| Compound | Symmetry | System | Method | Remark | Result |
|---|---|---|---|---|---|
| Pd8Bi2Sb | C2/m | - | r2SCAN | - | volume 18 Å³/atom |
| Fe5Ni2 | I4/mmm | - | r2SCAN | the magnetic order is undecided | net moment 2.2 μB/atom |
| Li2InBi | Fm-3m | (111) slab | r2SCAN+rVV10 | - | surface energy 0.6 J/m2 |
| Co2InSn | Fm-3m | (221) slab | r2SCAN | - | work function 4.4 eV |
| U2C2Se | P-3m1 | (0001) slab | r2SCAN+rVV10 | - | work function 4.8 eV |
| CuNi2Te4 | Fd-3m | neutral vacancy on the tellurium sublattice (V(Te)), Te-rich limit | r2SCAN | - | defect formation energy 1.4 eV |
| M'-YTaO4 | - | yttrium-site calcium (Ca(Y)) | the study of a defect (r2SCAN, along one configuration coordinate) | - | defect's Huang-Rhys factor 22.9; room-temperature width of the acceptor's emission band 0.752 eV |
| Th2Ni5Rh5 | Pmmm | - | r2SCAN | - | shear modulus 77 GPa; Young's modulus 204 GPa |